{"compound": "non-crystalline Ta2O5 with 4.7 surface OH groups per square nanometer", "system": "reaction O-H* + Si(nPr)(OMe)3 → O-Si(nPr)(OMe)2* + MeOH (Si(nPr)(OMe)3 = trimethoxy(propyl)silane), 1.27 nm² supercell, gas pressure 10 Pa", "method": "transition-state theory on optB88-vdW//r2SCAN+rVV10", "remark": "r2SCAN+rVV10 missed its lab check on sticking probabilities; one patch of a glass that a learned potential made; other bonds change too; the saddle may be that of another motion; the slab has a lower form", "log10(net TOF / s⁻¹) at 150 °C, without competing reactions": 0.1, "log10(net TOF / s⁻¹) at 250 °C, without competing reactions": 0.6, "log10(net TOF / s⁻¹) at 350 °C, without competing reactions": -0.2, "log10(net TOF / s⁻¹) at 450 °C, without competing reactions": -0.8}
{"compound": "bare Ru(10-10)", "system": "reaction HfCl4 → HfCl3* + Cl*, 0.92 nm² cell, gas at 10 Pa", "method": "transition-state theory on r2SCAN+rVV10", "remark": "this method missed its lab check on sticking probabilities; r2SCAN+rVV10's magnetism here may be an artefact; the product can fall back, so it assumes a further step that takes 1 s", "log10(net TOF / s⁻¹) at 150 °C, without competing reactions": -1.7, "log10(net TOF / s⁻¹) at 250 °C, without competing reactions": -1.2, "log10(net TOF / s⁻¹) at 350 °C, without competing reactions": -1.0, "log10(net TOF / s⁻¹) at 450 °C, without competing reactions": -0.7}
{"compound": "amorphous SiO2 with 4.1 OH per nm²", "system": "reaction O-[C4H12NSi]* + HfCp(NMe2)3 → O-Hf(C5H5)(NMe2)2* + [C4H12NSi]NMe2 (HfCp(NMe2)3 = (cyclopentadienyl)tris(dimethylamido)hafnium) at a full inhibitor layer of bis(dimethylamino)dimethylsilane (bound by SiMe2(NMe2)2 + H* → SiC4H12N* + C2H7N; 2.1 per nm²), less one molecule per cell,, 1.45 nm² cell, gas at 10 Pa", "method": "transition-state theory on r2SCAN+rVV10", "remark": "not checked against measurements; one patch of a glass that a learned potential made; the reference layer relaxed to a lower form; the slab has a lower form; with estimated vibrations", "log10(net TOF / s⁻¹) at 150 °C, without competing reactions": -18.9, "log10(net TOF / s⁻¹) at 250 °C, without competing reactions": -15.8, "log10(net TOF / s⁻¹) at 350 °C, without competing reactions": -13.8}
{"compound": "clean W(110) surface", "system": "reaction RuO4 → RuO3* + O*, 1.13 nm² supercell, gas pressure 10 Pa", "method": "transition-state theory on rev-vdW-DF2//r2SCAN+rVV10", "remark": "this method missed its lab check on sticking probabilities; a higher saddle may lie on the way; a lower, reacted state exists; an upper limit; no saddle was found; other bonds change too", "log10(net TOF / s⁻¹) at 150 °C, without competing reactions": 4.3, "log10(net TOF / s⁻¹) at 250 °C, without competing reactions": 4.3, "log10(net TOF / s⁻¹) at 350 °C, without competing reactions": 4.2, "log10(net TOF / s⁻¹) at 450 °C, without competing reactions": 4.2}